Calculated properties

| formula | symmetry | system | functional | remark | result |
|---|---|---|---|---|---|
| amorphous SiO_x network with stoichiometry x = 1.75 (represented by Si40O70) | - | reaction Si-O + HF → Si-F + H-O of one molecule with one Si-O bond, at one 1.65 Å bond picked for a low transition state, with the attacked Si bonded to 3 O and 1 Si, and the leaving O to 2 Si at an angle of 135° to the bond | transition-state theory on r2SCAN+rVV10 | not checked against measurements; the glass is a bond-switching model; no tunnelling or back reaction | base-10 logarithm of the ZPE-inclusive rate prefactor in s⁻¹ at 25 °C 13.7; log₁₀ k (k in s⁻¹, from the reactant complex, 400 °C) 7.7; reaction rate per bond at 400 °C in equilibrium with a gas reservoir at 1 bar (log10 of the value in s⁻¹) 4.4; base-10 logarithm of the ZPE-inclusive rate prefactor in s⁻¹ at 400 °C 12.9; log₁₀ k (k in s⁻¹, from the reactant complex, 900 °C) 9.7; reaction rate per bond at 900 °C in equilibrium with a gas reservoir at 1 bar (log10 of the value in s⁻¹) 5.0 |
| rutile TiO2 | #136 | Fe on the Ti site, charge +1, spin 3/2, about C2v symmetry, nucleus: O with 1 Fe at 1.85 Å and 2 Ti at 1.98 to 2.07 Å, 1.85 Å from the atom with the most spin, mean of 4 alike | HSE06 | this charge is never the stable one; the ground state is unsure | spin-up minus spin-down p occupation in the atom's PAW sphere 0.019 electrons |
| B–O hydrolysis by H2O(l) in borosilicate glass modeled as the BF2–OSi(OH)3 cluster | - | 3 further explicit waters, in pure water, associative path | LC-ωPBE-D3(BJ)/SMD//B3LYP-D4 | this method missed its lab check | ΔG‡ at 25 °C (maximum rise in G from the reactants or any prior minimum) 51.1 kJ mol⁻¹; base-10 logarithm of the per-bond Eyring rate (s⁻¹) in neat water at 25 °C 3.8 |
| interstitial metal atom, Zn, in organosilicate low-k dielectric (SiCOH) with [CH3]/[Si] = 2/3 | - | charge 0, mean over cells | r2SCAN | the glass is a bond-switching model | Q_Bader(Zn) at the initial minimum of the migration path 0.25 e; initial-state total magnetic moment for migration 0 μB; shortest interatomic distance to Zn in the initial state of migration 2.75 Å; network deformation energy of the glass in the initial configuration of the diffusion hop 1.23 eV |
| the gas-phase dissociation ZrCp(OH)3⁻ → Zr(OH)3⁻ + Cp | - | - | ωB97M-V//ωB97X-D3(BJ) | not checked against measurements; the ion is at best metastable | energy change on dissociation at 0 K 3.25 eV |
| bixbyite In2O3 | - | F interstitial defect adjacent to N on the O site, charge -1, spin 1/2, about C1 symmetry, nucleus: In with 5 O at 2.14 to 2.29 Å and 1 N at 2.18 Å, 2.18 Å from the atom with the most spin | r2SCAN on HSE06 geometries | a lower, rearranged state exists; the sign means little, as η is near 1 | indium-115 quadrupole coupling constant eQV_zz/h 85.0 MHz |
| atomic F adsorbate on a free-standing single layer of WSe2 | - | coverage 0.66 per nm² | r2SCAN+rVV10 | - | slab deformation energy 0.03 eV; interaction energy of adsorbate and substrate frozen in their adsorbed geometries -1.55 eV; nonlocal vdW term of the adsorption energy -0.07 eV; ΔZPE of adsorption 0.03 eV; ω_max of the adsorbate (harmonic) 322 1/cm |
| substitutional Al at the Ta site in an amorphous Al2O3 stack between TaN(001) electrodes with 4.8 extra O/nm² | - | in the electrode's outer plane at interface 1, at a site bonded to 5 N + 1 O, 8.0×10¹³ per cm² | r2SCAN | one site in one model; not checked against measurements | formation energy at the electrode's Fermi level (against fcc Al and bcc Ta) -0.52 eV |
| aqueous-phase rupture of the Ge–O linkage in Ge(OH)3-OSiH3, a cluster mimicking the oxide on SiGe, by the HF2⁻ anion | - | 3 further explicit waters, etchant at 1 mol/L, associative path | ωB97M-V/SMD//B3LYP-D4 | this method missed its lab check; the change with temperature is unreliable | ΔG‡ at 80 °C (maximum rise in G from the reactants or any prior minimum) 44.6 kJ mol⁻¹; decadic logarithm of the Eyring–Polanyi rate per bond in s⁻¹ at 80 °C with etchant at 1 mol dm⁻³ 6.3 |
| cubic Au | #225 | exchange of a solute Zr atom with a neighboring Au vacancy, 2.92 Å jump with fractional vector 0, 0.5, 0.5 | PBEsol | not checked against measurements; may depend on the cell's size | migration barrier 1.10 eV |
| Si(100)-(2×1), with one Cl on each dimer atom | - | etch step (*Si)2(*SiCl)SiCl → the surface without it + SiCl2(g) (SiCl2 leaving, with its neighbour's Cl), 1.18 nm² cell | RPBE//r2SCAN+rVV10 | not checked against measurements; for the first to leave a perfect terrace | E_rxn to the adsorbed product state 4.41 eV |
| the reaction Rh(CH3C(O)CHC(CH2)O)(CO)2* → Rh(CO)2* + CH3C(O)CHC(CH2)O* on Si-terminated MnP-type RhSi(011) (axes b < a < c) | - | - | RPBE//rev-vdW-DF2 | this method puts whole depositions too far uphill | reaction energy with each species adsorbed separately -0.77 eV |
| InP | - | Ag on the In site, charge -2 | r2SCAN | - | Ag displacement from the ideal lattice site 0.00 Å |
| slab model of the orthorhombic Pca21 HfO2 (011) surface (free-standing, 8 cation layers) | - | polar axis c, 1×2 cell, with 1 × (F⁻ added on the positive face and O replaced by F on the negative face) per 74 Å² cell | r2SCAN+rVV10 | not checked against measurements; includes the effect of the field from its faces' net charge | slab excess energy over the bulk crystal and isolated HF and H2O at 0 K, divided by the combined area of both faces 1.650 J/m²; relative energy (references: monoclinic P21/c bulk, free HF and free H2O, 0 K) 522.9 meV per cation |
| low-density amorphous InGaZnO4 (4.75 g/cm³) | - | Zn atom (bonded to 5 O; to 4 O without the defect; 3.17 Å from the defect) at interstitial H (charge -1; as a hydroxyl; nearest metals Ga at 2.4 Å, Ga at 2.5 Å, Zn at 2.5 Å, Zn at 3.2 Å and In at 3.4 Å) | r2SCAN | such values missed their lab check; a learned potential made the glass; metals trap two of the electrons, and in HSE06 such forms are almost never as stable as charge +1; includes a lasting rearrangement of the glass | QCC C_Q for Zn-67 24.3 MHz; quadrupole asymmetry parameter η 0.85 |
| Hf–O bond cleavage in Hf(OH)3-OHf(OH)3 (a cluster model of HfO2) by OH⁻ in aqueous solution | - | no further explicit waters, etchant at 1 mol/L, hydrolysis | PBE0-D3(BJ)/SMD//B3LYP-D4 | this method missed its lab check; the change with temperature is unreliable; the metal has fewer neighbors than in many solids, so may react far more easily than its film; the metal may hold too few waters; with so few waters the separated reactants lie too high, so the etchant seems too reactive; ωB97M-V's barriers on metals are below measured ones; forms with a further bridge, which can be much lower, were left out | decadic logarithm of the Eyring–Polanyi rate per bond in s⁻¹ at 80 °C with etchant at 1 mol dm⁻³ -0.5 |
| H-loss step CH2NH2* → CHNH2* + H* on the ScSi(010) slab (Sc/Si-terminated, bulk cell edges c < a < b) | - | - | rev-vdW-DF2 | this method missed its lab check | Ea from the adsorbed reactant 1.57 eV |
| TiN(111) covered by 2/3 ML O + 1/3 ML OH, both on the N sites that continue the bulk lattice | - | surface Ti atom (bonded to 2 O and 3 N, and to N of the adsorbate; 1.1 Å below the adsorbate-free surface's top heavy atom; one of 2 alike) beside intact adsorbed NO, coverage 1.08 per nm² | RPBE ΔSCF on r2SCAN+rVV10 geometries | its lab check passed, but had no case like this; an idealized termination; its calibration, in a metal, may not carry over; a bond of the surface opens | Ti 2p3/2 XPS peak position on a Fermi-referenced binding-energy scale calibrated with one measured line 455.06 eV |
| orthorhombic TiSi2 | #63 | B interstitial defect | r2SCAN | not checked against measurements | ΔEf relative to the most stable B site (Ti-rich limit set by E_f = 0 for a native defect) 2.58 eV; ΔEf relative to the most stable B site (Si-rich limit set by E_f = 0 for a native defect) 1.36 eV; relative formation energy of B (most stable site = 0) at chemical potentials midway between the two limits 1.97 eV |
| beta-Si3N4 | P63/m | Ge on Si's site next to interstitial H, in its lowest form at each charge | r2SCAN | not checked against measurements | minimum eigenvalue of the elastic dipole tensor P(q = -1), electron chemical potential at the VBM (positive for a defect that expands the host) 2.4 eV; elastic dipole P_mid (intermediate eigenvalue, positive for outward expansion of the crystal), charge -1, EF = VBM 5.9 eV; elastic dipole tensor, max. principal value (q = -1, EF at VBM, > 0 for expansion) 19.5 eV |
| bare Ru(0001) | - | surface Ru atom (bonded to 9 Ru, and to N of the adsorbate; 0.1 Å above the adsorbate-free surface's top heavy atom; one of 3 alike) beside intact adsorbed NH, coverage 0.99 per nm² | r2SCAN on r2SCAN+rVV10 geometries | - | net Bader charge of the ruthenium atom in the ground state 0.17 e; Ru Bader charge (core-hole state, incl. hole charge) -0.13 e |
| IrAl | Pm-3m | slip by [001] on (110), under 2% compressive biaxial strain in the plane | r2SCAN | - | magnitude of the slip vector 2.934 Å |
| gas-phase dissociation Ru(MeCp)⁻ → Ru⁻ + MeCp | - | - | ωB97M-V//ωB97X-D3(BJ) | not checked against measurements; a ground state's spin is unsure; an atom's spin-orbit lowering may be too small | energy change on dissociation at 0 K 2.67 eV |
| gas-phase dissociative electron attachment e⁻ + Ga(CH2tBu)Cl2 → GaCl2⁻ + CH2tBu | - | - | PBE0-D3(BJ)//ωB97X-D3(BJ) | not checked against measurements | reaction threshold energy from thermochemistry at 0 K 0.06 eV |